one Al atom on a free-standing h-BN monolayer with a four-atom vacancy (one B atom plus its three nearest neighbors removed), adsorption geometry, 68-atom sheet under periodic boundary conditions / HSE06+rVV10 on r2SCAN+rVV10 geometries / ε_HOMO relative to E_vac on the atom's side: -3.97 eV / LUMO energy relative to the vacuum level on the atom's side: -2.73 eV
single Pb atom on freestanding monolayer h-BN with one N vacancy, adsorbed state reached from the upper face, periodic substrate layer of 71 atoms / r2SCAN+rVV10 / ε_HOMO relative to E_vac on the atom's side: -4.45 eV / LUMO energy relative to the vacuum level on the atom's side: -3.30 eV
one Ga atom on free-standing monolayer 1H-MoSe2 with one Se vacancy in the upper face, where it lands from above, in a periodic sheet of 80 atoms / r2SCAN+rVV10 / ε_HOMO relative to E_vac on the atom's side: -5.46 eV / LUMO energy relative to the vacuum level on the atom's side: -4.57 eV
free-standing monolayer h-BN with a single B vacancy, in a periodic sheet of 71 atoms / r2SCAN+rVV10 / HOMO energy relative to the vacuum level: -6.07 eV / lowest unoccupied level relative to vacuum: -4.80 eV
single Bi atom on Se-deficient freestanding monolayer 1H-MoSe₂, one Se atom removed from the top surface, adsorbed state reached from the upper face, periodic substrate layer of 80 atoms / HSE06+rVV10 on r2SCAN+rVV10 geometries / ε_HOMO relative to E_vac on the atom's side: -5.61 eV / LUMO energy relative to the vacuum level on the atom's side: -4.97 eV
one Au atom on free-standing monolayer 1H-MoS2 with one S vacancy in the upper face, at 4% biaxial tension, where it lands from above, in a periodic sheet of 80 atoms / HSE06+rVV10 on r2SCAN+rVV10 geometries / ε_HOMO relative to E_vac on the atom's side: -5.77 eV / LUMO energy relative to the vacuum level on the atom's side: -4.98 eV
one Pt atom on free-standing monolayer 1H-MoTe2 with two Te vacancies, one in each face and as close as they can be, where it lands, in a periodic sheet of 61 atoms / r2SCAN+rVV10 / ε_HOMO relative to E_vac on the atom's side: -5.02 eV / LUMO energy relative to the vacuum level on the atom's side: -3.96 eV
free-standing pristine monolayer 1T-HfS2 / r2SCAN+rVV10 / HOMO energy relative to the vacuum level: -6.69 eV / lowest unoccupied level relative to vacuum: -5.09 eV
single Zr atom on bicrystalline freestanding monolayer h-BN, 21.8° tilt boundary, 5-7 ring structure with B-B bonds, adsorbed state reached from the upper face, periodic substrate layer of 96 atoms / HSE06+rVV10 on r2SCAN+rVV10 geometries (remark: the cell has a second, opposite boundary) / ε_HOMO relative to E_vac on the atom's side: -3.67 eV / LUMO energy relative to the vacuum level on the atom's side: -2.40 eV
single Mg atom on freestanding monolayer h-BN with one N vacancy, adsorbed state reached from the upper face, periodic substrate layer of 71 atoms / r2SCAN+rVV10 / ε_HOMO relative to E_vac on the atom's side: -3.79 eV / LUMO energy relative to the vacuum level on the atom's side: -2.48 eV
single Ta atom on suspended single-layer 1T-ZrS₂ with one V_S in the top face, adsorbed state reached from the upper face, periodic substrate layer of 47 atoms / HSE06+rVV10 on r2SCAN+rVV10 geometries / ε_HOMO relative to E_vac on the atom's side: -5.54 eV / LUMO energy relative to the vacuum level on the atom's side: -4.68 eV
one Ir atom on free-standing monolayer 1T-ZrS2 with one S vacancy in the upper face, where it lands from above, in a periodic sheet of 47 atoms / r2SCAN+rVV10 / ε_HOMO relative to E_vac on the atom's side: -6.66 eV / LUMO energy relative to the vacuum level on the atom's side: -5.55 eV
single Au atom on freestanding pristine monolayer 1T-HfSe₂, adsorption geometry, 48-atom sheet under periodic boundary conditions / r2SCAN+rVV10 (remark: the spin state depends on the k-mesh) / ε_HOMO relative to E_vac on the atom's side: -5.00 eV / LUMO energy relative to the vacuum level on the atom's side: -4.85 eV
single Ag atom on suspended 1H-MoS₂ monolayer with a nearest opposite-face pair of S vacancies at 6% biaxial tension, adsorption geometry, 79-atom sheet under periodic boundary conditions / r2SCAN+rVV10 / ε_HOMO relative to E_vac on the atom's side: -5.62 eV / LUMO energy relative to the vacuum level on the atom's side: -5.17 eV
one K atom on free-standing pristine monolayer h-BN, where it lands, in a periodic sheet of 72 atoms / r2SCAN+rVV10 / ε_HOMO relative to E_vac on the atom's side: -2.57 eV / LUMO energy relative to the vacuum level on the atom's side: -1.73 eV
Sb adatom on a free-standing 1H-MoSe₂ monolayer with a V_Se2 column vacancy (top and bottom Se of the same column missing), adsorption geometry, 79-atom sheet under periodic boundary conditions / HSE06+rVV10 on r2SCAN+rVV10 geometries / ε_HOMO relative to E_vac on the atom's side: -5.66 eV / LUMO energy relative to the vacuum level on the atom's side: -5.05 eV
single Mn atom on Te-deficient freestanding monolayer 1H-MoTe₂, one Te atom removed from the top surface, adsorbed state reached from the upper face, periodic substrate layer of 62 atoms / HSE06+rVV10 on r2SCAN+rVV10 geometries / ε_HOMO relative to E_vac on the atom's side: -5.21 eV / LUMO energy relative to the vacuum level on the atom's side: -3.84 eV
single Ta atom on Se-deficient freestanding monolayer 1H-WSe₂, one Se atom removed from the top surface, adsorbed state reached from the upper face, periodic substrate layer of 80 atoms / HSE06+rVV10 on r2SCAN+rVV10 geometries / ε_HOMO relative to E_vac on the atom's side: -4.29 eV / LUMO energy relative to the vacuum level on the atom's side: -3.38 eV
one Mo atom on free-standing monolayer 1T-HfS2 with two S vacancies, one in each face and as close as they can be, where it lands, in a periodic sheet of 46 atoms / HSE06+rVV10 on r2SCAN+rVV10 geometries / ε_HOMO relative to E_vac on the atom's side: -5.35 eV / LUMO energy relative to the vacuum level on the atom's side: -4.73 eV
one Mo atom on free-standing monolayer 1H-MoS2 with one S vacancy in the upper face, at 2% biaxial tension, where it lands from above, in a periodic sheet of 80 atoms / r2SCAN+rVV10 / ε_HOMO relative to E_vac on the atom's side: -5.58 eV / LUMO energy relative to the vacuum level on the atom's side: -4.90 eV
single Cr atom on suspended single-layer 1T-PtS₂ with one V_S in the top face, adsorbed state reached from the upper face, periodic substrate layer of 47 atoms / r2SCAN+rVV10 / ε_HOMO relative to E_vac on the atom's side: -5.70 eV / LUMO energy relative to the vacuum level on the atom's side: -5.44 eV
single cadmium adatom on suspended monolayer MoTe₂ (1H polytype) without defects, adsorption geometry, 63-atom sheet under periodic boundary conditions / r2SCAN+rVV10 / ε_HOMO relative to E_vac on the atom's side: -5.11 eV / LUMO energy relative to the vacuum level on the atom's side: -3.93 eV
one Ni atom on free-standing monolayer 1H-WSe2 with two neighbouring empty Se columns, where it lands, in a periodic sheet of 77 atoms / r2SCAN+rVV10 / ε_HOMO relative to E_vac on the atom's side: -5.19 eV / LUMO energy relative to the vacuum level on the atom's side: -4.43 eV
one Ca atom on free-standing pristine monolayer 1H-WS2, where it lands, in a periodic sheet of 81 atoms / r2SCAN+rVV10 (remark: the spin state depends on the k-mesh) / ε_HOMO relative to E_vac on the atom's side: -3.62 eV / LUMO energy relative to the vacuum level on the atom's side: -3.55 eV